DFT results

IrPdSi2 (Pmc2_1) was studied in PET-MAD-S 1.6 (machine-learned potential), where its E_form equals -0.66 eV/atom.